PdIn3 (I4/mmm); GGA-PBEsol; density of electronic states g(E) within roughly 0.2 eV on either side of the Fermi level: 0.403 states/eV per atom; Fermi-surface average of v_F: 10.07 10⁵ m/s
FeCr2Se4 (C2/m, #12), +3% biaxial strain in the (010) plane, other dimensions held; GGA-PBEsol; density of electronic states g(E) within roughly 0.2 eV on either side of the Fermi level: 1.006 states/eV per atom